Calculated properties

amorphous SiO$_{2}$ with 4.1×10¹⁴ OH/cm², reaction O-H* + Ru(acac)3 → O-Ru(acac)2* + Hacac (Ru(acac)3 = tris(acetylacetonato)ruthenium) at a full inhibitor layer of (dimethylamino)trimethylsilane (bound by SiMe3(NMe2) + H* → SiC3H9* + C2H7N; 2.8 per nm²), at a gas pressure of 10 Pa, in a 1.45 nm² simulation cell / transition-state theory on r2SCAN+rVV10 (remark: not checked against measurements; crowded by its periodic images; from a constrained structure, not a true saddle; one patch of a glass that a learned potential made; the final products' energy is unknown; the slab has a lower form; with estimated vibrations) / log10 of the site-normalised net rate (s⁻¹) at 150 °C, parallel reactions not considered -39.8 / log10 of the site-normalised net rate (s⁻¹) at 250 °C, parallel reactions not considered -33.2 / log10 of the site-normalised net rate (s⁻¹) at 350 °C, parallel reactions not considered -28.6
bare ruthenium(0001), reaction [C6H17N2Si]* + RuCp2 → C5H5* + [C6H17N2Si]Ru(C5H5)* (RuCp2 = bis(cyclopentadienyl)ruthenium) at a full inhibitor layer of bis(dimethylamino)dimethylsilane (bound by SiMe2(NMe2)2 → SiC6H17N2* + ½ H2; 1.9 per nm²), at a gas pressure of 10 Pa, in a 1.57 nm² simulation cell / transition-state theory on rev-vdW-DF2//r2SCAN+rVV10 (remark: not checked against measurements; an unconfirmed saddle; the product can fall back, so it assumes a further step that takes 1 s; with estimated vibrations) / log10 of the site-normalised net rate (s⁻¹) at 150 °C, parallel reactions not considered -21.5 / log10 of the site-normalised net rate (s⁻¹) at 250 °C, parallel reactions not considered -20.0 / log10 of the site-normalised net rate (s⁻¹) at 350 °C, parallel reactions not considered -18.9
amorphous HfO$_{2}$ with 6.7×10¹⁴ OH/cm², reaction [C5H7O2]* + HfCl4 → Cl* + [C5H7O2]HfCl3* at a full inhibitor layer of acetylacetone (enol) (bound by Hacac + OH* → C5H7O2* + H2O; 3.3 per nm²), at a gas pressure of 10 Pa, in a 1.19 nm² simulation cell / transition-state theory on r2SCAN+rVV10 (remark: not checked against measurements; from a constrained structure, not a true saddle; in the adsorbed product the ligand only bridges to the surface; one patch of a glass that a learned potential made; the product can fall back, so it assumes a further step that takes 1 s; the top may be a constrained point on the way into the layer; with estimated vibrations) / log10 of the site-normalised net rate (s⁻¹) at 150 °C, parallel reactions not considered 3.4 / log10 of the site-normalised net rate (s⁻¹) at 250 °C, parallel reactions not considered 2.1 / log10 of the site-normalised net rate (s⁻¹) at 350 °C, parallel reactions not considered -0.5
amorphous Al2O3 with 7.2 OH per nm², reaction C3H7O* + H* → iPrOH at a full inhibitor layer of isopropanol (bound by iPrOH + OH* → C3H7O* + H2O; 3.6 per nm²), 1.11 nm² cell / transition-state theory on rev-vdW-DF2//r2SCAN+rVV10 (remark: r2SCAN+rVV10 missed its lab check on layers' densities and losses; one patch of a glass that a learned potential made; the slab has a lower form) / log10 of the site-normalised net rate (s⁻¹) at 150 °C, parallel reactions not considered 2.0 / log10 of the site-normalised net rate (s⁻¹) at 250 °C, parallel reactions not considered 4.9 / log10 of the site-normalised net rate (s⁻¹) at 350 °C, parallel reactions not considered 6.6 / log10 of the site-normalised net rate (s⁻¹) at 450 °C, parallel reactions not considered 7.5
a-Si$_{3}$N$_{4}$ with an areal density of 4.3 per nm² for NH$_{2}$ and 4.3 per nm² for NH, reaction NH2* + pyrrole → NC4H4* + NH3, at a gas pressure of 10 Pa, in a 1.16 nm² simulation cell / transition-state theory on rev-vdW-DF2//r2SCAN+rVV10 (remark: this method missed its lab check on sticking probabilities; its edge-sharing tetrahedra may be unusually reactive; one patch of a glass that a learned potential made; the slab has a lower form; with estimated vibrations) / log10 of the site-normalised net rate (s⁻¹) at 150 °C, parallel reactions not considered -11.7 / log10 of the site-normalised net rate (s⁻¹) at 250 °C, parallel reactions not considered -9.6 / log10 of the site-normalised net rate (s⁻¹) at 350 °C, parallel reactions not considered -8.1 / log10 of the site-normalised net rate (s⁻¹) at 450 °C, parallel reactions not considered -7.0
bare W(110), reaction HfCp(NMe2)3 → C11H22HfN3* + H* (by C-H scission; HfCp(NMe2)3 = (cyclopentadienyl)tris(dimethylamido)hafnium) at a full inhibitor layer of N,N-dimethylaniline (bound by PhNMe2 → C8H10N* + ½ H2; 2.0 per nm²), 1.48 nm² cell, gas at 10 Pa / transition-state theory on optB88-vdW//r2SCAN+rVV10 (remark: not checked against measurements; a product has no bond to the surface, and might desorb; assumes that the H is carried off; with estimated vibrations) / log10 of the site-normalised net rate (s⁻¹) at 150 °C, parallel reactions not considered -13.4 / log10 of the site-normalised net rate (s⁻¹) at 250 °C, parallel reactions not considered -12.2 / log10 of the site-normalised net rate (s⁻¹) at 350 °C, parallel reactions not considered -11.4
bare Cu(111), reaction Hf(OiPr)4 → C12H27HfO4* + H* (by C-H scission; Hf(OiPr)4 = tetraisopropoxohafnium) at a full inhibitor layer of butanethiol (bound by BuSH → C4H9S* + ½ H2; 6.1 per nm²), less one molecule per cell,, 1.48 nm² cell, gas at 10 Pa / transition-state theory on optB88-vdW//r2SCAN+rVV10 (remark: not checked against measurements; a surface atom is drawn up, over an unknown barrier; an unconfirmed saddle; assumes that the H is carried off; with estimated vibrations) / log10 of the site-normalised net rate (s⁻¹) at 150 °C, parallel reactions not considered -10.7 / log10 of the site-normalised net rate (s⁻¹) at 250 °C, parallel reactions not considered -9.5 / log10 of the site-normalised net rate (s⁻¹) at 350 °C, parallel reactions not considered -8.6
clean TiN(100) surface, reaction Ru(PhEt)(Et-chd) → Ru(PhEt)* + Et-chd* (Ru(PhEt)(Et-chd) = (1-ethyl-1,4-cyclohexadiene)(ethylbenzene)ruthenium) at a full inhibitor layer of 3-hexyne (bound by hexyne → C6H9* + ½ H2; 2.8 per nm²), at a gas pressure of 10 Pa, in a 1.78 nm² simulation cell / transition-state theory on rev-vdW-DF2//r2SCAN+rVV10 (remark: not checked against measurements; from a constrained structure, not a true saddle; the final products' energy is unknown; with estimated vibrations) / log10 of the site-normalised net rate (s⁻¹) at 150 °C, parallel reactions not considered -43.5 / log10 of the site-normalised net rate (s⁻¹) at 250 °C, parallel reactions not considered -35.5 / log10 of the site-normalised net rate (s⁻¹) at 350 °C, parallel reactions not considered -30.0